First-principles data

TiSi₂C₃ in Cm, neutral interstitial C, 48-atom simulation cell, with respect to the elemental phases; LDA (remark: doubtful: it includes the strain energy of another functional's geometry); defect formation energy 1.39 eV
Ba₂Ga₃Si in Fmmm, neutral Ga antisite on the Si site, 24-atom simulation cell, with respect to the elemental phases; LDA (remark: doubtful: it includes the strain energy of another functional's geometry); defect formation energy 0.08 eV
Sr₂PtH₄ in I4/mmm, neutral H vacancy (1-fold site), 35-atom simulation cell, with respect to the elemental phases; PET-OMat-S (machine-learned potential); defect formation energy 1.56 eV
CsAu₃S₂ in P-3m1, neutral O interstitial, 36-atom simulation cell, with respect to the elemental phases; HSE06 (remark: doubtful: it includes the strain energy of another functional's geometry); defect formation energy 0.33 eV
VHf₄TaC₆ in P1, neutral C vacancy (next to 4 Hf and 2 V), 36-atom simulation cell, with respect to the elemental phases; PET-OMAD-S (machine-learned potential); defect formation energy 0.70 eV
TiMoS₂Se₂ in P3m1, neutral Mo vacancy, 24-atom simulation cell, with respect to the elemental phases; r²SCAN (remark: doubtful: it includes the strain energy of another functional's geometry); defect formation energy 5.49 eV
AgTl₂AsSe₄ in P1, neutral As antisite on the Se site (site 3 of 4), 32-atom simulation cell, with respect to the elemental phases; MS1 (remark: doubtful: it includes the strain energy of another functional's geometry); defect formation energy 0.99 eV
BaPbOsO₆ in P312, neutral interstitial Pb, 27-atom simulation cell, with respect to the elemental phases; PET-OMat-S (machine-learned potential); defect formation energy -0.13 eV
Ba8RhPtAg2 in P2/m, neutral Ba vacancy (next to 2 Ag and 1 Rh), 24-atom cell, from the pure elements; r²SCAN; defect formation energy 1.78 eV
Hf₃FePt₁₂ in P4/mmm, neutral Fe antisite on the Hf site (site 1 of 2), 32-atom simulation cell, with respect to the elemental phases; r²SCAN; defect formation energy 3.50 eV
KTaN₂ in I-42d, neutral K vacancy, 32-atom simulation cell, with respect to the elemental phases; r²SCAN; defect formation energy 3.28 eV
chromium oxytrifluoride in P4₁, neutral O vacancy, 40-atom simulation cell, with respect to the elemental phases; LDA (remark: doubtful: it includes the strain energy of another functional's geometry); defect formation energy 2.54 eV